DFT results

## reaction Al(CH<sub>3</sub>)<sub>2</sub>Cl* + NiCl<sub>2</sub>* → Al(CH<sub>3</sub>)<sub>2</sub>Cl<sub>2</sub>* + NiCl* on the Al-terminated NiAl(100) surface
optB88-vdW//rev-vdW-DF2 results
remark: the same calculation in rev-vdW-DF2 missed its lab check; only an estimate, as no saddle converged; further bonds break past the saddle
activation barrier from reactants adsorbed at infinite separation: 0.29 eV

## the reaction acac* + CH3CH2OH* → Hacac* + CH3CH2O* on Cu(111), Hacac: acetylacetone (enol), acac: acetylacetonate
rev-vdW-DF2 results
remark: this method missed its lab check; a lower minimum lies just before the saddle
activation barrier from reactants adsorbed at infinite separation: 0.06 eV

## elementary step Ru(CO)<sub>5</sub>* + O* → Ru(CO)<sub>4</sub>* + CO<sub>2</sub>* on Ru(0001)
rev-vdW-DF2 results
remark: this method missed its lab check; a ligand is bound by another atom than usual; the barrier may be far too high, as the path may not begin at the reactant's lowest pose; the path's real top is probably higher; only an estimate, as no saddle converged
activation barrier from reactants adsorbed at infinite separation: 1.50 eV

## reaction Mo((CH3)3CN)2(N(CH3)2)2* + H* → Mo((CH3)3CN)2(N(CH3)2)* + HN(CH3)2* on Mo(321) precovered with 7.8 H per nm², surface cell area 1.67 nm²
RPBE//rev-vdW-DF2 results
remark: the barrier may be too low, as DFT didn't follow the whole path; DFT didn't follow the whole path
activation barrier from reactants adsorbed at infinite separation: 0.97 eV